DFT results

At the DFT-r2SCAN level, ZrTi₅ (P6̄2m) shows a lightness (L*) of 82, a redness (a*) of -1, a b* of 2 and a chroma C* of 2.
At the DFT-r2SCAN level, Li₃Sc₃SnGe₂ (P6̄2m) shows an ε″ (interband, 0.5 eV) of 15, an ε″ (interband, 0.75 eV) of 12, an ε″ (interband, 1 eV) of 16, an ε″ (interband, 1.25 eV) of 19, an ε″ (interband, 1.5 eV) of 22 and an ε″ (interband, 2 eV) of 20.
According to r2SCAN+U, LiCrSnCl₆ (P3̄1c) has an electron band mass of 2.30 m0.
At the DFT-r2SCAN level, LaCu₂Sn (Pmmn) shows an elastic stiffness constant C44 of 26.6 GPa, an elastic stiffness constant C55 of 38.0 GPa and an elastic stiffness constant C66 of 41.3 GPa.
At the DFT-r2SCAN level, Li2BaU2S7 (I4/mmm) shows a shortest U–S bond length of 2.47 Å, a shortest Li–S bond length of 2.63 Å and a shortest Ba–S bond length of 3.54 Å.
At the r2SCAN+rVV10 level, BiNbF₁₀ (P1̄) shows a Pugh's ductility index (B/G) of 1.36, a P-wave velocity V_P of 2.64 km s⁻¹, a sound velocity v_T (shear mode) of 1.61 km s⁻¹, an average speed of sound of 1.78 km s⁻¹, a T_D of 216 K and a minimum lattice contribution to the thermal conductivity of 0.54 W/m-K.
At the DFT-r2SCAN level, LaPdCuGe2 (P4/nmm) shows an elastic stiffness constant C11 of 173 GPa, an elastic stiffness constant C12 of 57.0 GPa, an elastic stiffness constant C13 of 92.1 GPa, an elastic stiffness constant C33 of 148 GPa, an elastic stiffness constant C44 of 55.9 GPa and an elastic stiffness constant C66 of 37.9 GPa.
At the DFT-r2SCAN level, CrMn₂Co₃ (Cmmm) shows a calculated bandgap of 0.0 eV.